DFT results

## K3SiTe3 (C2/m), (010)-oriented surface
r2SCAN meta-GGA results
remark: may be polar
surface energy γ: 0.41 J m⁻²

## Li2InGaSe4 (I-4), (101) surface
r2SCAN+rVV10 results
surface energy γ: 0.58 J m⁻²

## HfZr2O6 (Pbca)
r2SCAN meta-GGA results
magnetic moment: 0.00 μ_B/atom

## GaMoO2 (P21/m)
r2SCAN meta-GGA results
atomic volume: 11.8 Å^3/atom

## Ta3FeN6 (Cm)
r2SCAN meta-GGA results
largest local moment: 3.47 μB
saturation magnetic polarisation Js: 0.00 T
E(lowest non-FM order) − E(FM): -248 meV per magnetic atom

## RbBeBF6 (Pm), (100)-oriented surface
r2SCAN meta-GGA results
surface energy γ: 0.22 J m⁻²

## Cu3O4 (P21/c), (11-1)-oriented surface
r2SCAN meta-GGA results
work function Φ: 6.26 eV

## Sc5C3As (Cmcm)
r2SCAN meta-GGA results
formation energy from the elements: -0.85 eV atom⁻¹